hybrid DFT (HSE06) run on H interstitial (H_i) near the interface, m-HfO2(001) on a-SiO2, 0.5 Å from interface 2 in a-SiO2, bonded to 1 O for q = +1 and to 2 Hf for q = -1 (remark: one site in one model) finished: net spin moment (charge state -1) = 0.00 μB, length of the H atom's shortest bond, to Hf (charge state -1) = 1.94 Å, intrinsic atomic orbital (IAO) charge of the H atom (charge state -1) = -0.30 e
HSE06 on r2SCAN geometries run on glassy InGaZnO4, Ga atom (bonded to 4 O; 3.39 Å from the defect) at an O vacancy holding one H (charge -1; as H on metal; the missing O was bonded to 2 In and 2 Zn; nearest metals Zn at 1.6 Å, Zn at 2.2 Å, In at 2.3 Å, In at 2.6 Å and Zn at 3.1 Å) (remark: such values missed their lab check; a learned potential made the glass; it may ionize in a larger cell; metals trap two of the electrons, and in HSE06 such forms are almost never as stable as charge +1; includes a lasting rearrangement of the glass; the sign means little, as η is near 1) finished: quadrupole coupling C_Q of ⁷¹Ga = -7.5 MHz
rev-vdW-DF2 run on TiSi(210) surface reaction CHCHC* → CCHC* + H* (Si-terminated slab, cell edges b < c < a) (remark: not checked against measurements) finished: reaction energy (each species adsorbed separately) = 0.49 eV
ωB97M(2) with measured sublimation enthalpies and rev-vdW-DF2's formation energy of the solid run on reaction Ir(C2H4)2Cp(g) + Al(CH3)3(g) → IrAl(s) + CpH(g) + 2 C2H4(g) + 2/3 C2H2(g) + 5/3 CH4(g) (remark: the same calculation in ωB97M-V missed its lab check) finished: reaction enthalpy at 298 K = 0.03 eV
HSE06 ΔSCF on r2SCAN geometries run on monoclinic hafnium(IV) oxide (P21/c), iridium interstitial, charge -1, atom: O with 1 Ir at 2.00 Å and 3 Hf at 2.13 to 2.21 Å, 2.0 Å from the defect (remark: such values missed their lab check) finished: core-level O 1s binding-energy shift (relative to the same site in the perfect crystal) = 0.53 eV, core-level O 1s binding-energy shift (relative to the mean over O's sites in the perfect crystal) = 0.27 eV
DFT (PBEsol) run on wurtzite GaN alloyed with Mg and Hf at 8.33% and 8.33% of the cation sites, respectively, (0001) layer biaxially strained by 0%, one Ga40Mg4Hf4N48 quasirandom cell, no configurational averaging (remark: not checked against measurements) finished: static permittivity perpendicular to c (at fixed strain) = 10.48, static permittivity along c (at fixed strain) = 12.68
r2SCAN+rVV10 on r2SCAN geometries run on Li interstitial in a-Si2N2O, q = +1, mean over supercells (remark: not checked against measurements; a learned potential made the glass; may be too low, as a lower state was found; the guest binds to a flaw of the glass in some cells) finished: barrier to migrate 10 Å from its lowest site = 1.34 eV
DFT (r2SCAN) run on V2N (P-31m), Co on N's site, the lowest of the inequivalent sites finished: Bader charge of Co = -1.36 e, magnetic moment of Co = 0.0 μB, relaxation volume = 8.8 Å³, shortest Co-V distance = 2.06 Å